Simulation summary

polar orthorhombic (Pca21) Hf0.5Zr0.5O2 with Ca on 9.38% of the cation sites and compensating vacancies on 4.69% of the O sites, stress-free, one quasi-random Zr15Hf14Ca3O61 cell by r²SCAN+rVV10 (remark: a more distorted form of the stress-free polar phase is lower) -> mean Bader charge of Ca 1.58 e, mean Bader charge of Hf 2.72 e, mean Bader charge of Zr 2.68 e, mean Bader charge of O -1.36 e
CH₂CHCHCH₂O* + O* → CH₂CHCHCHO* + OH* on Ru(0001) by harmonic transition-state theory on rev-vdW-DF2 (remark: this method missed its lab check on barriers) -> log10 of the forward rate constant in s⁻¹ (200 °C, per site at unit coverages) -2.3, log10 of the forward rate constant in s⁻¹ (300 °C, per site at unit coverages) 0.4, log10 of the forward rate constant in s⁻¹ (400 °C, per site at unit coverages) 2.3, log10 of the backward rate constant in s⁻¹ (300 °C, per site at unit coverages) 1.4
CH₃C(CH)N* → CH₃CCH* + N* on Co/Si-terminated CoSi(100) by optB88-vdW//rev-vdW-DF2 (remark: the same calculation in rev-vdW-DF2 missed its lab check) -> activation barrier from the adsorbed reactant 1.51 eV
β-Si₃N₄, nitrogen on the silicon site, N↑ − N↓ equivalent to 0 μB at q = -3 and 1 μB at q = -4, higher-lying local minimum at q = -3 by HSE06 hybrid DFT (remark: a lower electronic state was found; one charge is never the lowest (negative U); the same atoms are lower as another defect; an unsure charge correction; such values missed their lab check) -> relaxation energy (charge -3, from the geometry of charge -4) 1.39 eV
titanium-doped tetragonal-phase Hf₀.₅Zr₀.₅O₂ (P42/nmc), doping level 12.5% of cation sites, stress-free, Hf₁₄Zr₁₄Ti₄O₆₄ SQS supercell, one configuration by HSE06 hybrid DFT (remark: not checked against measurements; the tetragonal cell is distorted, and is tetragonal only on average) -> shortest edge of the pseudocubic cell 5.041 Å, middle edge of the pseudocubic cell 5.057 Å, longest edge of the pseudocubic cell 5.253 Å
isolated system of one neutral cobalt atom and one neutral technetium atom, energies in the center-of-mass system, collision at zero impact parameter, lowest state found by scalar-relativistic MP2 (remark: not checked against measurements; far from CCSD(T), as second order isn't enough) -> distance of closest approach (at 10 eV) 1.339 Å
Σ9 (221)[1-10] symmetric tilt grain boundary in bcc Ta by DFT (PBEsol) (remark: the same calculation in r2SCAN missed its lab check; may depend on the cell's size) -> grain boundary energy 1.382 J/m²
non-crystalline In–Ga–Zn oxide with [In]:[Ga]:[Zn] = 1:1:4, Zn atom (bonded to 5 O; 3.75 Å from the defect) at interstitial H (charge -1; as a hydroxyl; nearest metals Zn at 2.4 Å, Zn at 2.5 Å, Ga at 2.5 Å, Ga at 2.8 Å and In at 3.2 Å) by r2SCAN meta-GGA (remark: such values missed their lab check; a learned potential made the glass; it may ionize in a larger cell; metals trap two of the electrons, and in HSE06 such forms are almost never as stable as charge +1; includes a lasting rearrangement of the glass; the sign means little, as η is near 1) -> quadrupole coupling C_Q of ⁶⁷Zn -23.1 MHz, field-gradient asymmetry η 0.99